First-principles data

CCSD(T)//ωB97X-D3(BJ) run on gas-phase OH⁺ formation via e⁻ + BH(OH)2 → BH(OH) + OH⁺ + 2e⁻ (remark: not checked against measurements) finished: thermochemical onset at 0 K = 19.28 eV
B2GP-PLYP-D3(BJ)//ωB97X-D3(BJ) run on Cl⁻ + SCl⁺ ion-pair channel of gas-phase SCl2 under electron impact (remark: not checked against measurements) finished: thermochemical onset at 0 K = 8.47 eV